Simulation summary

Within DFT (r2SCAN), Pb incorporated on the Hf sublattice (PbHf) in monoclinic hafnium dioxide (P2₁/c, No. 14) (charge state 0) (remark: such values missed their lab check, which had only other elements; the frozen core may make Hf's shifts 10 to 20% too large) is found to have an initial-state Hf 4f binding-energy shift from the perfect crystal (one atom 3.3 Å from the defect's centre) of -0.05 eV, an initial-state Hf 4f binding-energy shift from the perfect crystal (one atom 3.5 Å from the defect's centre, the lower in value of 2 sorts there) of -0.08 eV, an initial-state Hf 4f binding-energy shift from the perfect crystal (mean over 4 atoms 3.5 Å from the defect's centre, the higher in value of 2 sorts there) of -0.02 eV and an initial-state Hf 4f binding-energy shift from the perfect crystal (one atom 3.6 Å from the defect's centre) of -0.05 eV.

A vacancy on the O sublattice adjacent to an interstitial H atom (V_O–Hᵢ) in monoclinic HfZrO₄ (hafnium zirconate) (Pc, No. 7) (-3 charge state, polar o-phase, Hf and Zr ordered on alternate (001) planes, O site with O–Zr = 2.04–2.16 Å (×2) and O–Hf = 2.13 Å (×1)) was studied in DFT (r2SCAN) (remark: such values missed their lab check, which had only other elements; the frozen core may make Hf's shifts 10 to 20% too large), where its initial-state Hf 4f binding-energy shift from the perfect crystal (one atom 2.1 Å from the defect's centre) equals -0.28 eV, its initial-state Hf 4f binding-energy shift from the perfect crystal (one atom 3.1 Å from the defect's centre) equals -0.44 eV and its initial-state Hf 4f binding-energy shift from the perfect crystal (one atom 3.7 Å from the defect's centre) equals -0.97 eV.